Computed values

rev-vdW-DF2 run on transfer of the cyclic CCHCHCHCH ligand from adsorbed Ir(cyclo[CCHCHCHCH])(C2H4)2 to the Ir(211) surface, giving Ir(C2H4)2* and cyclo[CCHCHCHCH]* (remark: this method missed its lab check; the barrier may be too low, as DFT didn't follow the whole path) finished: activation barrier relative to the adsorbed reactant = 0.65 eV
scalar-relativistic PBE0 run on an isolated pair of neutral C and Kr atoms, lowest electronic state found, spin-unrestricted (remark: unlike r2SCAN's) finished: number of spin-up minus spin-down electrons with the atoms 0.5 Å apart = 0.00
optB88-vdW//rev-vdW-DF2 run on cyclo[CH(SiCl3)CHCHCHCH] adsorbed on Si-terminated ZrSi2(021) (axes c < a < b) (remark: the same calculation in rev-vdW-DF2 missed its lab check) finished: adsorption energy E_ads (negative = bound) = -1.53 eV, formation energy relative to HCl(g), SiH4(g), CH4(g) and H2(g) = 1.79 eV
r2SCAN run on amorphous InGaZnO4 of low density (5.24 g/cm³), O atom (of a hydroxyl; neighbours In at 2.12 Å (which has 5 O), Zn at 2.19 Å (5 O), In at 2.32 Å (5 O); H at 0.967 Å; 0.97 Å from the defect) at interstitial H (charge -1; as a hydroxyl; nearest metals Zn at 2.4 Å, In at 2.7 Å, Zn at 2.8 Å, In at 2.9 Å and In at 2.9 Å) (remark: such values missed their lab check; a learned potential made the glass; it may ionize in a larger cell; metals trap two of the electrons, and in HSE06 such forms are almost never as stable as charge +1) finished: ¹⁷O quadrupole coupling C_Q (eQV_zz/h) = -6.66 MHz, EFG asymmetry parameter η = 0.60
HSE06//r2SCAN+rVV10 run on hydroxylated β-Ga2O3(010) (starting terminal/bridging OH = 5.8/5.8 nm⁻²) with F substituting for OH at a coverage of 11.6 F nm⁻², removal of one surface atom as GaF3(g), surface unit cell of 1.37 nm² (remark: not checked against measurements; a rebuilt layer, which a real surface needn't reach; an upper bound) finished: energy of removal at the most favourable site found, using surface ligands where any are needed = 4.24 eV
CCSD(T)//ωB97X-D3(BJ) run on gas-phase reaction e + B(CF3) → B⁺ + CF3 + 2e (remark: not checked against measurements) finished: reaction threshold energy from thermochemistry at 0 K = 11.61 eV
optB86b-vdW on r2SCAN geometries run on HfN in Fm-3m, Co migration by the vacancy mechanism, on Hf's site, paired with a vacancy of Hf, rich limits set by the pure elements or spontaneous vacancies, ignoring other compounds (remark: the same calculation in r2SCAN missed its lab check; diffusion in real samples may be far faster) finished: diffusion activation energy at the equilibrium vacancy concentration under Hf-rich conditions = 4.67 eV, diffusion activation energy at the equilibrium vacancy concentration under N-rich conditions = 3.01 eV
transition-state theory on r2SCAN+rVV10 run on Ru (0001), bare, reaction [C2H4S2]H* + Ru(EtCp)2 → [C2H4S2]Ru(EtCp)* + EtCpH (Ru(EtCp)2 = bis(ethylcyclopentadienyl)ruthenium) at a full inhibitor layer of 1,2-ethanedithiol (bound by ethanedithiol → C2H5S2* + ½ H2; 3.2 per nm²), 1.57 nm² surface unit cell, gas-phase pressure of 10 Pa (remark: not checked against measurements; other bonds change too; with estimated vibrations) finished: log10 of the site-normalised net rate (s⁻¹) at 150 °C, parallel reactions not considered = -14.9, log10 of the site-normalised net rate (s⁻¹) at 250 °C, parallel reactions not considered = -12.4, log10 of the site-normalised net rate (s⁻¹) at 350 °C, parallel reactions not considered = -10.6
RPBE on r2SCAN+rVV10 geometries run on short-circuited Ni(110)/wurtzite AlN(0001)/Ni(110) capacitor, 8-cation-layer film, fcc Ni electrodes strained to the film's lattice, monodomain, sharp interfaces (remark: the same calculation in HSE06 missed its lab check) finished: electron Schottky barrier height with polarization pointing away from the interface = 2.94 eV, conduction-band offset from the electrode Fermi level (P toward the interface) = 2.39 eV, Schottky barrier for holes ΦBp (P away from the contact) = 1.38 eV, hole Schottky barrier height with polarization pointing toward the interface = 1.93 eV
ωB97M-V//ωB97X-D3(BJ) run on gaseous PH2(vinyl), name: vinylphosphine finished: P 3p character of the vertically ionized orbital = 70 %, P 3s character of the vertically ionized orbital = 14 %, H 1s character of the vertically ionized orbital = 9 %, C 2p character of the vertically ionized orbital = 5 %, r_rms of the orbital vacated on vertical ionisation = 1.5 Å
HSE06 run on H_i in a-In-Ga-O (In:Ga = 3:1), realization no. 2 of the 180-atom cell, electron chemical potential at the CBM, atomic reference ½H2 (remark: a learned potential made the glass; not checked against measurements) finished: minimum formation energy among the sites for charge +1 = -1.40 eV, most-stable-site formation energy (charge -1, only hydridic H counted at -1) = 0.92 eV, formation energy E_f at the most favorable site for OH with two neighboring trapped electrons at charge -1 = 0.31 eV
HSE06 on r2SCAN geometries run on gallium arsenide (GaAs) in #216, Ga_As at the perfect screw dislocation, Burgers vector 1/2⟨110⟩, line along ⟨110⟩, core structure: glide set, reconstructed with a double period, one defect per 16.0 Å of line (remark: the same calculation in r2SCAN missed its lab check in Si) finished: binding energy to the dislocation (positive = attractive) for a mid-gap Fermi level, charge state 0 at the core and -1 in the bulk = 1.51 eV, binding energy to the dislocation in charge state 0 (positive = attractive) = 1.86 eV, binding energy to the dislocation in charge state -1 (positive = attractive) = 1.43 eV, binding energy to the dislocation in charge state -2 (positive = attractive) = 1.20 eV
LC-ωPBE-D3(BJ)/SMD//B3LYP-D4 run on the aqueous cleavage of the Si-Cl bond of SiCl3-Cl by F⁻, 3 further explicit waters, etchant at 1 mol/L, associative path (remark: this method missed its lab check; rough, as its top isn't a saddle) finished: Gibbs free energy barrier at 25 °C (largest rise from the reactants or any preceding minimum) = 45.2 kJ mol⁻¹, log10(k_Eyring/s⁻¹) per bond at 25 °C with 1 mol/L etchant = 4.9
rev-vdW-DF2 run on Ni in place of one Si atom 4.2 Å below the Ru/Si-terminated CsCl-type RuSi(110) surface (remark: this method missed its lab check on pure metals) finished: substitution energy relative to bulk Si and ferromagnetic bulk Ni = 1.39 eV
r2SCAN+rVV10 run on OH-terminated α-quartz SiO2(0001) (geminal silanols, 9.7 OH/nm²), etch step (*O)2SiF2 + HCl(g) + NH3(g) → (*O)SiClF2 + *OH + NH3(g) (HCl breaking the Si-O back bond, with NH3 as the proton's relay), 1.44 nm² supercell (remark: the saddle covers only a later part of the step; charges from the smooth valence density) finished: AIM atomic charge of the reacting O at the TS geometry = -1.53 e, AIM atomic charge of the reacting Si at the TS geometry = 3.21 e, AIM atomic charge of the reacting Cl at the TS geometry = -0.73 e, AIM atomic charge of the reacting N at the TS geometry = -1.29 e
ωB97M-V//ωB97X-D3(BJ) run on loss of F⁻ from gaseous WSF3⁻ to give WSF2 (remark: not checked against measurements) finished: dissociation energy at 0 K = 3.88 eV
r2SCAN-D4/SMD//B3LYP-D4 run on aqueous cleavage of the Si-H bond of Si-H at a corner of a ten-atom cage cut from silicon and capped with H, as on a (111) face (a cluster model of silicon) by F⁻, with 3 extra explicit water molecules and 1 M etchant, via an associative route (remark: this method missed its lab check; the change with temperature is unreliable) finished: log10(k_Eyring/s⁻¹) per bond at 80 °C with 1 mol/L etchant = -8.0
r2SCAN-D4//PBE0-D3(BJ) run on the gas-phase reaction Zr(NMe2)4(PH3) → Zr(NMe2)4 + PH3 (remark: not checked against measurements) finished: bond-breaking enthalpy at 298 K = 16.1 kJ mol⁻¹
ωB97M-V//ωB97X-D3(BJ) run on gas-phase dissociation HfF4(NMe3) → HfF4 + NMe3 (remark: not checked against measurements) finished: 0 K bond dissociation energy = 1.25 eV
detailed balance with unit sticking on optB88-vdW//rev-vdW-DF2 run on AlCl_ads on copper (111) (remark: the same calculation in rev-vdW-DF2 missed its lab check on binding energies) finished: log10 of the thermal desorption rate constant k_des in s⁻¹ at 200 °C = -6.0, log10 of the thermal desorption rate constant k_des in s⁻¹ at 300 °C = -2.3, log10 of the thermal desorption rate constant k_des in s⁻¹ at 400 °C = 0.3
ωB97M-V/C-PCM//B3LYP-D4 run on the aqueous cleavage of the Ga-O bond of Ga(OH)2(H2O)-OSn(OH)3 (a cluster model of an oxide of In, Ga, Zn or Sn, such as IGZO or ITO) by H3PO4, 3 further explicit waters, etchant at 1 mol/L, a path on which the metal first binds the new group (remark: this method missed its lab check; no saddle was found, so a constrained structure stands in for it; includes the metal's uptake of water; the metal may hold too few waters; forms with a further bridge, which can be much lower, were left out) finished: free energy of the second transition state (Ga–O bond breaking) relative to the isolated reactants at 25 °C = -56.7 kJ mol⁻¹
rev-vdW-DF2//r2SCAN+rVV10 run on bulk ZnF2 crystal in P42/mnm, etch reaction ZnF2(s) + 2 H(Me2amd)(g) → Zn(Me2amd)2(g) + 2 HF(g) (Me2amd = N,N'-dimethylacetamidinate) (remark: only r2SCAN+rVV10 has a lab check's verdict) finished: ΔE_rxn per atom removed (overall reaction) = 2.22 eV
LAK on r2SCAN geometries run on amorphous In2O3, O atom (bonded to 3 In; 3.85 Å from the defect) at an O vacancy holding one H (charge +1; as H on metal; the missing O was bonded to 3 In; nearest metals In at 1.9 Å, In at 2.0 Å, In at 2.9 Å, In at 3.6 Å and In at 3.7 Å) (remark: such values missed their lab check; a learned potential made the glass) finished: ¹⁷O quadrupole coupling C_Q (eQV_zz/h) = 4.43 MHz
r2SCAN-D4//ωB97X-D3(BJ) run on gas-phase abstraction CuCl + H → Cu + HCl (remark: the same calculation in ωB97M-V missed its lab check on transition metals' reaction enthalpies) finished: enthalpy change of the reaction at 298 K = -62.5 kJ mol⁻¹
HSE06 ΔSCF on r2SCAN geometries run on aluminum nitride (AlN), point defect H_i, charge +1, atom: Al with 4 N at 1.83 to 2.09 Å and 3 Al at 2.59 Å, 2.0 Å from the defect (remark: such values missed their lab check, which had only other elements) finished: Al 2p BE shift vs. pristine crystal = 0.96 eV
PBEsol ΔSCF on r2SCAN+rVV10 geometries run on bare TiN(100) surface, Cl atom (bonded to Ti of the surface) of reacted ClF3 (split into Cl (on Ti) and 3 × F (on Ti)), surface concentration Γ = 0.86 nm⁻² (remark: its lab check passed, but had no case like this; other products may be lower) finished: Cl 2p3/2 BE (vs. EF, one-point calibration to experiment) = 197.91 eV
ωB97M(2)//PBE0-D3(BJ) run on gas-phase reaction Mo(NtBu)2(OH)2 → Mo(NtBu)2(OH) + OH (remark: not checked against measurements) finished: bond-breaking enthalpy at 298 K = 431.2 kJ mol⁻¹
RPBE on rescaled rev-vdW-DF2 geometries run on interstitial H atom beneath the Mo(110) surface, 14.3 H/nm² adlayer (8 per cell), weakest-bound atom placed in its most stable position 2.15 to 4.3 Å beneath the surface, all others adsorbed (remark: the same calculation in rev-vdW-DF2 missed its lab check on pure metals) finished: relative energy vs. surface H = 1.20 eV
r2SCAN run on 4H-SiC in P63mc, B on C's site next to Si on C's site, 4H polytype, charge +1, C1 symmetry finished: average distance between the defect B atom and 3 neighboring Si atoms = 1.938 Å, total spin moment m_spin = 0 μ_B
HSE06 run on an O vacancy near the interface of amorphous SiO2 on amorphous InGaZnO4 (model 2), 3.2 Å into the amorphous InGaZnO4 from interface 1, at a site bonded to 2 Ga + 1 Zn, Fermi level at the VBM of amorphous InGaZnO4, against O2 molecules (remark: one site in one model; a nearby site is lower; a lower state of another sort isn't counted; not converged with the cell's size; a lower structure may be missing; not checked against measurements) finished: defect formation energy in charge state +2 = -0.45 eV
r2SCAN run on C15 YIr2 in #227 finished: cell length a = 7.540 Å [measured: a = 7.518 Å (C15)]
r2SCAN run on amorphous Ga-Zn-O with Ga:Zn = 1:1, Zn atom (bonded to 4 O at 1.84 to 2.18 Å), quenched sample no. 1, free of defects (remark: such values missed their lab check; a learned potential made the glass) finished: ⁶⁷Zn quadrupolar coupling constant C_Q = 30.2 MHz, EFG asymmetry parameter η = 0.74